DFT results

formula & symmetry & case & functional & remark & result \\
\hline
diamond cubic Si & Fd-3m & B on Si's site next to Te on Si's site, charge 0, spin 1/2, about Cs symmetry & DD-PBE0 on HSE06 geometries & the cell is far too small for this state; sensitive to the k-mesh & net spin on all the B atoms 0.05 electrons; net spin on all the Si atoms 0.94 electrons; net spin on all the Te atoms 0.02 electrons \\
K/Ta co-substituted Sr5Ti4O13 (Ruddlesden-Popper phase, 1 K replacing Sr and 1 Ta replacing Ti in 2 f.u.) & - & lowest-energy arrangement among those sampled, no residual stress, space group C2, a ≤ b on the ideal RP lattice, single domain, 0 K, constant-strain conditions & LDA & the same calculation in r2SCAN+rVV10 missed its lab check; the cell is polar, so this may be a frozen ferroelectric's response & mean static permittivity 96.4; static permittivity along a 129; static permittivity along b 132; static permittivity along c 28.1 \\
Si-Br bond scission by HF in the halogen-etched Si model cluster Si(SiH3)3-Br in water & - & with 1 more explicit water and 1 M etchant, adduct-forming associative path & ωB97M-V/C-PCM//B3LYP-D4 & this method missed its lab check & Gibbs energy barrier at 25 °C (largest rise from the reactants or any minimum reached first) 45.9 kJ/mol; log10 of the Eyring rate per bond in s⁻¹ (25 °C, 1 mol/L of etchant) 4.8 \\
hexafluorobutadiene adsorbed on bare Pd(111) & - & coverage 0.95 per nm², intact & r2SCAN+rVV10 & this method missed its lab check & adsorption energy (negative if bound) -2.77 eV \\